[HSEsol] ZnBaP, film, in (010) orientation,, ca. 12 Å thick, in the ordered crystal's own setting, outermost Zn sites occupied by Hg: theoretical bandgap = 0.64 eV